Simulation summary

Task: estimate the DFT-PBEsol result for BaCaAu2 (P4/mmm).
Answer: lowest optical phonon at the zone centre (negative if imaginary) 59.22 cm⁻¹

Task: estimate the DFT-r2SCAN result for a neutral zinc vacancy (V(Zn)) (4-fold site) in tetragonal Sr₂Zn₃InAl₄ (P-4m2) (pure-element reservoirs, 30-atom supercell).
Answer: defect formation energy 1.17 eV

Task: estimate the WC result for monoclinic LaZrTaN₃ (P2₁/m).
Answer: density of states within about 0.4 eV of the Fermi level 0.326 states/eV per atom

Task: estimate the vdW-DF2 result for a manganese-for-nickel substitution (Mn(Ni)) (next to 1 Pd and 6 Te) in rhombohedral CoPdNi₂Te₆ (R3) (substitution level 1/6).
Answer: density of states within about 0.4 eV of the Fermi level 0.662 states/eV per atom, spin polarisation near the Fermi level -3.94 %, net spin moment of the cell 2.784 μB and largest spin moment on one atom 2.859 μB